Simulation summary

Formula & Case & Method & Zero-point energy [eV] \\
\hline
gaseous InMe(NHMe)⁻ & singlet, anion of: methyl(methylamido)indium & ωB97X-D3(BJ) & 2.327 \\